DFT results

non-crystalline In–Ga–Zn oxide with [In]:[Ga]:[Zn] = 10:1:1, O atom (bonded to 2 In and 1 Ga; 3.53 Å from the defect) at interstitial H (charge -1; as a hydroxyl; nearest metals Zn at 2.5 Å, In at 2.6 Å, In at 2.6 Å, In at 3.0 Å and In at 3.3 Å) | HSE06 on r2SCAN geometries (remark: such values missed their lab check; a learned potential made the glass; it may ionize in a larger cell; metals trap two of the electrons, and in HSE06 such forms are almost never as stable as charge +1) | quadrupole coupling C_Q of ¹⁷O 4.97 MHz